Calculated properties

wurtzite gallium(III) nitride (P6₃mc), defect pair of a manganese-on-gallium substitution and a beryllium-on-gallium substitution, lowest-energy configuration for each charge state | HSE06 (remark: not checked against measurements) | relaxation volume of the defect with charge +1, electron chemical potential at the VBM: -7.1 Å3 | trace of the relaxation volume tensor for q = +1, E_F at the CBM: -1.0 Å3 | biaxial strain coefficient of the formation energy ((001) plane, tensile strain positive) in charge state +1, Fermi energy at the valence-band maximum: 177 meV/% | strain sensitivity of the defect formation energy under [100] uniaxial tensile stress, signed minimum over orientations (q = +1, Fermi level at VBM): 53 meV/% | maximum strain derivative of the defect formation energy over orientations, uniaxial tension along [100], charge state +1, Fermi level at the VBM: 63 meV/%
CuAu-I ordered As₂GaIn, defect pair of a carbon-on-arsenic substitution and a carbon-on-arsenic substitution, ordered alloy, lowest-energy configuration for each charge state | HSE06 (remark: not checked against measurements) | relaxation volume of the defect with charge +2, electron chemical potential at the VBM: -5.1 Å3 | trace of the relaxation volume tensor for q = +2, E_F at the CBM: 28.2 Å3 | biaxial strain coefficient of the formation energy ((001) plane, tensile strain positive) in charge state +2, Fermi energy at the valence-band maximum: -51 meV/% | formation energy change per unit tensile strain under uniaxial stress along [100] (tetragonal axes), lowest value over orientations, q = +2, E_F at the valence band maximum: -49 meV/% | formation energy change per unit tensile strain under uniaxial stress along [100] (tetragonal axes), highest value over orientations, q = +2, E_F at the valence band maximum: 0 meV/%
α-aluminum oxide, defect pair of a magnesium-on-aluminum substitution and a lanthanum-on-aluminum substitution, lowest-energy configuration for each charge state | HSE06 (remark: not checked against measurements) | relaxation volume of the defect with charge -1, electron chemical potential at the VBM: 21.9 Å3 | trace of the relaxation volume tensor for q = -1, E_F at the CBM: 13.7 Å3 | biaxial strain coefficient of the formation energy ((001) plane, tensile strain positive) in charge state -1, Fermi energy at the valence-band maximum: -813 meV/% | strain sensitivity of the defect formation energy under [100] uniaxial tensile stress, signed minimum over orientations (q = -1, Fermi level at VBM): -301 meV/% | maximum strain derivative of the defect formation energy over orientations, uniaxial tension along [100], charge state -1, Fermi level at the VBM: -273 meV/%
4H-silicon carbide, defect pair of a carbon self-interstitial and a gallium-on-silicon substitution, lowest-energy configuration for each charge state | r2SCAN (remark: not checked against measurements) | relaxation volume of the defect with charge +1, electron chemical potential at the VBM: 15.0 Å3 | trace of the relaxation volume tensor for q = +1, E_F at the CBM: 15.4 Å3 | biaxial strain coefficient of the formation energy ((001) plane, tensile strain positive) in charge state +1, Fermi energy at the valence-band maximum: -334 meV/% | strain sensitivity of the defect formation energy under [100] uniaxial tensile stress, signed minimum over orientations (q = +1, Fermi level at VBM): -136 meV/% | maximum strain derivative of the defect formation energy over orientations, uniaxial tension along [100], charge state +1, Fermi level at the VBM: -133 meV/%
HZO (Pc), defect pair of a scandium-on-hafnium substitution and a nitrogen-on-oxygen substitution, ordered alloy, lowest-energy configuration for each charge state | r2SCAN (remark: not checked against measurements) | relaxation volume of the defect with charge +2, electron chemical potential at the VBM: 4.1 Å3 | trace of the relaxation volume tensor for q = +2, E_F at the CBM: 8.2 Å3 | biaxial strain coefficient of the formation energy ((001) plane, tensile strain positive) in charge state +2, Fermi energy at the valence-band maximum: -81 meV/% | first derivative of the defect formation energy with respect to tensile strain, [100] uniaxial stress, q = +2, Fermi level pinned at the top of the valence band: -3 meV/%
α-quartz silicon dioxide (P3₂21), defect pair of a sodium interstitial defect and an aluminum-on-silicon substitution, lowest-energy configuration for each charge state | DD-r2SCAN (remark: not checked against measurements) | relaxation volume ΔV_rel of the 0 charge state: 25.8 Å3 | strain derivative of the formation energy in charge state 0 under tensile biaxial strain in the (001) plane: -135 meV/% | dE_f/dε for uniaxial stress ∥ [100] (ε > 0 in tension, q = 0, min. over orientations): -85 meV/% | maximum ∂E_form/∂ε over orientations, uniaxial tension along [100] with lateral relaxation, charge state 0: -40 meV/%
α-quartz germania, defect pair of the oxygen vacancy and a hafnium-on-germanium substitution, lowest-energy configuration for each charge state | HSE06 (remark: energies and stresses disagree on it; not checked against measurements) | relaxation volume of the defect with charge +2, electron chemical potential at the VBM: 2.5 Å3 | trace of the relaxation volume tensor for q = +2, E_F at the CBM: 20.5 Å3
diamond cubic Si (Fd-3m), Pt on Si's site next to interstitial Na, in its lowest form at each charge | DD-r2SCAN (remark: the spin is unsure) | relaxation volume ΔV_rel of the 0 charge state: 12.8 Å3 | minimum dE_f/dε over defect orientations for biaxial tensile strain in the (001) plane, charge state 0: -217 meV/% | maximum dE_f/dε over defect orientations for biaxial tensile strain in the (001) plane, charge state 0: -42 meV/% | dE_f/dε for uniaxial stress ∥ [110] (ε > 0 in tension, q = 0, min. over orientations): -135 meV/% | maximum ∂E_form/∂ε over orientations, uniaxial tension along [110] with lateral relaxation, charge state 0: -19 meV/%
MoN (Pnma), Ar trapped at a vacancy of N, Ar next to 6 Mo and 8 N | r2SCAN (remark: rough, from a coarse k-mesh) | relaxation volume: 12.3 Å3
c-indium(III) oxide, defect pair of a tin-on-indium substitution and a nitrogen-on-oxygen substitution, lowest-energy configuration for each charge state | HSE06 (remark: not checked against measurements) | relaxation volume of the defect with charge +1, electron chemical potential at the VBM: 0.3 Å3 | trace of the relaxation volume tensor for q = +1, E_F at the CBM: 6.3 Å3
wurtzite AlN (P63mc), Ge on Al's site next to Sc on Al's site, in its lowest form at each charge | r2SCAN (remark: not checked against measurements) | relaxation volume of the defect with charge +1, electron chemical potential at the VBM: 7.8 Å3 | trace of the relaxation volume tensor for q = +1, E_F at the CBM: 14.5 Å3 | biaxial strain coefficient of the formation energy ((001) plane, tensile strain positive) in charge state +1, Fermi energy at the valence-band maximum: -89 meV/% | strain sensitivity of the defect formation energy under [100] uniaxial tensile stress, signed minimum over orientations (q = +1, Fermi level at VBM): -40 meV/% | maximum strain derivative of the defect formation energy over orientations, uniaxial tension along [100], charge state +1, Fermi level at the VBM: -27 meV/%
wurtzite beryllia, potassium interstitial defect, lowest-energy structure on the migration pathway | HSE06 (remark: not checked against measurements) | relaxation volume of the defect with charge +1, electron chemical potential at the VBM: 25.6 Å3 | trace of the relaxation volume tensor for q = +1, E_F at the CBM: 33.6 Å3
monoclinic zirconium dioxide, defect pair of a lanthanum-on-zirconium substitution and a fluorine-on-oxygen substitution, lowest-energy configuration for each charge state | HSE06 (remark: not checked against measurements) | relaxation volume ΔV_rel of the 0 charge state: 14.3 Å3 | strain derivative of the formation energy in charge state 0 under tensile biaxial strain in the (001) plane: -247 meV/% | formation energy change per unit tensile strain under [100] uniaxial stress, defect charge 0: -92 meV/%
rock-salt ZrN (Fm-3m), Hf on Zr's site | RPBE (remark: not checked against measurements) | relaxation volume: -0.6 Å3 | biaxial strain coefficient of the formation energy, (001) plane, tensile strain positive: 15 meV/% | formation energy change per unit tensile strain under [100] uniaxial stress: 6 meV/%
Al₃Ni₂ (P-3m1), phosphorus interstitial defect, another low-energy configuration, substitutional P on the Al sublattice with the ejected Al left off-lattice, P with 5 Ni and 4 Al neighbors and 0.19 Å from the closest Al site of the perfect crystal | r2SCAN (remark: rough, from a coarse k-mesh) | relaxation volume: 4.0 Å3
diamond (carbon), defect pair of beryllium on a lattice site and arsenic on a lattice site, lowest-energy configuration for each charge state | HSE06 | relaxation volume ΔV_rel of the 0 charge state: 12.7 Å3 | strain derivative of the formation energy in charge state 0 under tensile biaxial strain in the (001) plane: -655 meV/% | dE_f/dε for uniaxial stress ∥ [110] (ε > 0 in tension, q = 0, min. over orientations): -399 meV/% | maximum ∂E_form/∂ε over orientations, uniaxial tension along [110] with lateral relaxation, charge state 0: -250 meV/%
fluorite calcium fluoride, defect pair of a lanthanum-on-calcium substitution and a lanthanum-on-calcium substitution, lowest-energy configuration for each charge state | r2SCAN (remark: the spin is unsure; not checked against measurements) | relaxation volume ΔV_rel of the 0 charge state: 24.3 Å3
zincblende gallium(III) arsenide (F-43m), potassium interstitial defect, lowest-energy structure on the migration pathway | PBEsol (remark: the same calculation in r2SCAN missed its lab check) | relaxation volume of the defect with charge +1, electron chemical potential at the VBM: 29.8 Å3 | trace of the relaxation volume tensor for q = +1, E_F at the CBM: 46.9 Å3
hafnium monocarbide (Fm-3m), interstitial fluorine (Fᵢ) diffusion, equilibrium configuration F replacing C (host C ejected), highest transition state for diffusion in 3D, 1-fold C coordination | r2SCAN (remark: rough, from a coarse k-mesh) | relaxation volume: 12.6 Å3
hafnon (hafnium orthosilicate), defect pair of an yttrium-on-hafnium substitution and a boron-on-silicon substitution, lowest-energy configuration for each charge state | DD-r2SCAN (remark: the pair may not be bound; not checked against measurements) | relaxation volume of the defect with charge -2, electron chemical potential at the VBM: 3.3 Å3 | trace of the relaxation volume tensor for q = -2, E_F at the CBM: -4.5 Å3 | biaxial strain coefficient of the formation energy ((001) plane, tensile strain positive) in charge state -2, Fermi energy at the valence-band maximum: -105 meV/% | strain sensitivity of the defect formation energy under [100] uniaxial tensile stress, signed minimum over orientations (q = -2, Fermi level at VBM): -50 meV/% | maximum strain derivative of the defect formation energy over orientations, uniaxial tension along [100], charge state -2, Fermi level at the VBM: -49 meV/%
titanium trialuminide (I4/mmm), interstitial helium (Heᵢ) diffusion, highest-energy transition state of (001) in-plane migration, He neighboring 3 Al | r2SCAN (remark: rough, from a coarse k-mesh) | relaxation volume: 9.2 Å3
cubic yttria (Ia-3), titanium interstitial defect, lowest-energy structure on the migration pathway | r2SCAN (remark: depends on the cell's size; not checked against measurements) | relaxation volume of the defect with charge +4, electron chemical potential at the VBM: 21.7 Å3 | trace of the relaxation volume tensor for q = +4, E_F at the CBM: 39.1 Å3
rutile stannic oxide, defect pair of an indium-on-tin substitution and an aluminum-on-tin substitution, lowest-energy configuration for each charge state | DD-r2SCAN (remark: not checked against measurements) | relaxation volume of the defect with charge -1, electron chemical potential at the VBM: -2.2 Å3 | trace of the relaxation volume tensor for q = -1, E_F at the CBM: -10.8 Å3
face-centered cubic gold, indium-vacancy complex, lowest-energy structure on the migration pathway | r2SCAN (remark: a rival form or path lies close; the same calculation in PBEsol missed its lab check) | relaxation volume: -4.5 Å3